DFT results

crystal & case & method & remark & result \\
\hline
SiBCN glass (H atomic fraction 8%, model stoichiometry Si₂₈B₂₄N₅₄C₈H₁₀) & one CH4 molecule, bottleneck in one amorphous cell, ringed by 4 Si, 3 B and 7 N atoms, centred 1.54 Å from the closest atom of the unperturbed matrix, shortest contact d(H–B) = 1.56 Å & PBE0-D3(BJ) on r²SCAN+rVV10 geometries & not checked against measurements; the glass is a bond-switching model; for the intact gas, which may also react with the glass & barrier to permeation (highest point of the easiest path through the glass, relative to the free gas) 4.65 eV \\
hybrid organosilica glass (SiCOH) with CH₂ substituted for one in four bridging oxygens (simulation cell Si₃₂C₁₆O₄₈H₃₂) & one Kr atom, migration bottleneck in a single cell, within a ring of 8 Si, 3 C and 5 O, nearest atom of the unperturbed glass 1.83 Å from the center, Kr–H the shortest contact at 2.37 Å & r²SCAN+rVV10 & not checked against measurements; the glass is a bond-switching model & barrier to permeation (highest point of the easiest path through the glass, relative to the free gas) 0.89 eV; barrier to diffusion (highest point of the easiest path through the glass, relative to the lowest site) 1.15 eV; zero-point correction to the barrier to permeation 0.02 eV \\